Within r²SCAN+rVV10, KTlPb2Cl6 (space group #146) is found to have a bulk over shear modulus of 4.61, a longitudinal sound speed of 2.24 km/s, a transverse sound speed of 0.92 km/s, a mean sound speed of 1.04 km/s, a Debye temperature of 97 K and a minimum lattice thermal conductivity of 0.22 W/(m K). Sc3HfCu4 (space group #166) was studied in r2SCAN meta-GGA, where its bulk modulus equals 106 GPa. RbMnPuSe3 (space group #11) was studied in r²SCAN+rVV10, where its formation energy equals -1.52 eV per atom. Within r²SCAN+U, NiV(PO4)2 (space group #11) is found to have a volume of 11.1 Å³ per atom. Bi6TiO8(PO4)2 (space group #5) was studied in r2SCAN meta-GGA, where its elastic constant (C46) equals -0.4 GPa. Within r2SCAN meta-GGA, LaNiIn4 (space group #51) is found to have a nearest neighbours (Ni–In) of 2.56 Å and a nearest neighbours (La–Ni) of 3.22 Å. Within r2SCAN meta-GGA, CaMg2BiN (space group #123) is found to have a bulk modulus of 72 GPa. Within r2SCAN meta-GGA, TaMo3 (space group Cmmm) is found to have an absorption of a small sphere in water (400 to 700 nm) of 10 μm²/μm³ and an absorption of a small sphere in water (700 to 1350 nm) of 3.9 μm²/μm³.